According to HSE06+D3, FeO4 [I-42m, no. 121] (at 6 GPa) has a lowest zone-center optical phonon frequency (negative if imaginary) of 114.9 cm-1.
According to GFN1-xTB (tight binding), Pb3SnSe3Te [R3m, no. 160] (-3% biaxial strain in the (0001) plane, other dimensions held) has a lowest zone-center optical phonon frequency (negative if imaginary) of 53.34 cm-1.
According to vdW-DF3-opt2, TlF [P4/nmm, no. 129] has a lowest zone-center optical phonon frequency (negative if imaginary) of 34.80 cm-1.
At the PBEsol level, GaAl2B2Sb5 [R3m] shows a lowest zone-center optical phonon frequency (negative if imaginary) of 35.92 cm-1.
At the PET-OMat-S (machine-learned potential) level, La2CuGaAl6 [P4mm, no. 99] shows a lowest zone-center optical phonon frequency (negative if imaginary) of 71.68 cm-1.
At the r2SCAN level, Cu2CdGeS2Se2 [Fmm2, no. 42] shows a lowest zone-center optical phonon frequency (negative if imaginary) of 52.40 cm-1.
According to PBEsol, LaRhAu2 [I4/mmm] has a lowest zone-center optical phonon frequency (negative if imaginary) of 70.31 cm-1.
According to PBEsol, zinc blende HgS (+1% uniaxial strain along [001]) has a lowest zone-center optical phonon frequency (negative if imaginary) of 173.7 cm-1.
At the HSE06+D3 level, AuPS2 [Cm, no. 8] shows a lowest zone-center optical phonon frequency (negative if imaginary) of 93.58 cm-1.
According to r²SCAN+D3(BJ), BiSbSeTe2 [P2/m, no. 10] (+0.75% uniaxial strain along [010]) has a lowest zone-center optical phonon frequency (negative if imaginary) of 39.93 cm-1.
At the PBEsol level, ScAl2N3 [P3m1, no. 156] shows a lowest zone-center optical phonon frequency (negative if imaginary) of 117.5 cm-1, an average κ_L at 300 K of 88.48 W m⁻¹ K⁻¹, a basal-plane (⊥ c) lattice thermal conductivity at T = 300 K of 109.2 W m⁻¹ K⁻¹, a c-axis κ_lat at 300 K of 46.98 W m⁻¹ K⁻¹ and a mean κ_lat of the monoisotopic crystal at T = 300 K of 88.55 W m⁻¹ K⁻¹.
According to r2SCAN, fluorite-type PtSn2 (-2.4% biaxial strain in the (110) plane) has a lowest zone-center optical phonon frequency (negative if imaginary) of 121.7 cm-1.
At the r²SCAN+rVV10 level, PtPbSeTe [Pmn21, no. 31] shows a lowest zone-center optical phonon frequency (negative if imaginary) of 34.36 cm-1.
At the PBEsol level, Mn2FeAl3 [P4/mmm, no. 123] shows a lowest zone-center optical phonon frequency (negative if imaginary) of 167.8 cm-1.
According to HSE06, Ru5Ga [Cmmm, no. 65] (on the lattice of Fe5Ga) has a lowest zone-center optical phonon frequency (negative if imaginary) of 80.67 cm-1.
According to rVV10, 1T-SnSe2 (at 4 GPa) has a lowest zone-center optical phonon frequency (negative if imaginary) of 136.8 cm-1.